Calculated properties

With GGA-PBEsol, we obtain for Al4SbAs3 [P-43m] a n_e − n_o of 0.000.
With AM05, we obtain for SrRuSn3 [I4mm] a DOS near E_F (about ±0.2 eV) of 0.704 states/eV per atom.
Calculations on CdAl2O4 [P-42m] with r²SCAN yield an effective mass of electrons of 0.37 m_0.
With PET-MAD-S 1.6 (machine-learned potential), we obtain for Pb2Ge3 [R-3m] (remark: doubtful: it relaxed to a cell whose proportions differ from the given one's by over 8%) a K_0 of 42 GPa.
Calculations on SiGe [Cm] with r²SCAN yield a softest optical mode frequency at q = 0 (negative if unstable) of 98.49 cm^-1, a κ_l,avg (300 K) of 47.10 W m⁻¹ K⁻¹ and a mean phonon thermal conductivity κ_ph at 300 K, excluding phonon-isotope scattering of 54.02 W m⁻¹ K⁻¹.
With PBEsol+DMFT, we obtain for CrGa2S4 [P-3m1] ((0001)-plane biaxial strain: -1.5%) a calculated band gap of 0.0 eV.
With LDA, we obtain for Zr2PtNiGe2 [P-4m2] a m_h* (harmonic average over directions) of 0.479 m_0.
With SevenNet-0 (machine-learned potential), we obtain for MgZnS2 [R-3m] (remark: without LO-TO splitting) a highest-frequency Γ mode without LO–TO splitting of 458 cm^-1.
Calculations on MgLaNiSi2 [I-4m2] (in the MgLaPdSi2 lattice) with r²SCAN (remark: doubtful) yield an unscreened plasma energy averaged over polarisation directions of 3.564 eV and an in-plane Drude plasma frequency of 3.746 eV.
Calculations on BeO [P4_2/mnm] (uniaxially strained by +1.5% along [100]) with r²SCAN yield a softest optical mode frequency at q = 0 (negative if unstable) of 192.4 cm^-1, an average ε_∞ of 2.879 and a n_avg (long-wavelength limit, mean over directions) of 1.697. As measured, unstrained BeO (P63mc) has an electronic permittivity of 3 (optical dielectric constant). As measured, unstrained BeO (hexagonal, P63mc) has a refractive index of 1.719 (293 K).
Calculations on Cu2AuIn [P4/mmm] with optPBE-vdW yield a DOS near E_F (about ±0.2 eV) of 0.277 states/eV per atom, a mean carrier speed at the Fermi energy of 11.40 10⁵ m/s, a shear modulus (VRH average) of 26.58 GPa, a Young's modulus (Voigt–Reuss–Hill average) of 73.53 GPa, a second-order elastic constant C11 of 141.8 GPa and a second-order elastic constant C12 of 78.86 GPa.
With GGA-PBEsol, we obtain for AgCuSb [F-43m] ((001)-plane biaxial strain: -3%) a DOS near E_F (about ±0.2 eV) of 0.332 states/eV per atom, a mean carrier speed at the Fermi energy of 9.815 10⁵ m/s and an average in-plane stress (tensile positive) of -2.791 GPa.
With HSE06, we obtain for Au2HgSnS3Te [Cm] (remark: doubtful: it includes the strain energy of another functional's geometry) a ΔE_f of -0.1 eV/atom.
With vdW-DF-cx, we obtain for Sn2TeSe6 [C2/m] (remark: doubtful: it includes the strain energy of another functional's geometry) a ΔE_f of -0.2 eV/atom.
With r²SCAN, we obtain for Ti2NbGe6 [C222] a resistivity ρ at 300 K of 20 μΩ cm.
Calculations on Mg2ZnO3 [Immm] ([001] axis strained by +1.6%, remaining dimensions unchanged) with HSE06+BSE yield a n(589 nm) with excitonic effects of 1.963.
With GGA-PBEsol, we obtain for Sr3BaS4 [P4/mmm] a ΔE_f of -2.2 eV/atom.
With OFR2, we obtain for Mn2N [P6_3/mmc] (+3.6% equibiaxial strain in (0001), other strain components zero) a DOS near E_F (about ±0.2 eV) of 0.889 states/eV per atom, a strain energy of 47.37 meV/atom and an average in-plane stress (tensile positive) of 23.20 GPa.
With mBEEF, we obtain for Ge3As4 [P-43m] a ΔE_f of 0.0 eV/atom.
Calculations on AgCoPd2As2 [P-4m2] (on the lattice of RhCoPd2As2) with AM05 yield a DOS near E_F (about ±0.2 eV) of 0.691 states/eV per atom, an electron spin polarization in an energy window around E_F of 7.78 % and a highest spin magnetic moment among all atomic sites of 0.791 μB.
Calculations on PtTe2 [P-3m1] ((0001)-plane biaxial strain: -2.4%) with PBEsol+SOC (remark: doubtful: it relaxed to a cell whose proportions differ from the given one's by over 8%; without LO-TO splitting) yield a highest-frequency Γ mode without LO–TO splitting of 177 cm^-1.
With GGA-PBEsol, we obtain for SrH2CdO2Cl2 [P3m1] a shear modulus (VRH average) of 14.07 GPa, a Young's modulus (Voigt–Reuss–Hill average) of 38.13 GPa, a second-order elastic constant C11 of 75.00 GPa, a second-order elastic constant C12 of 44.36 GPa and a second-order elastic constant C13 of 30.93 GPa.
Calculations on zinc blende SnGe with SCAN yield a DOS near E_F (about ±0.4 eV) of 0.052 states/eV per atom.
Calculations on In3Ga2P2Sb3 [R3m] (-0.5% uniaxial strain along [0001]) with r²SCAN (remark: without LO-TO splitting) yield a highest-frequency Γ mode without LO–TO splitting of 321 cm^-1.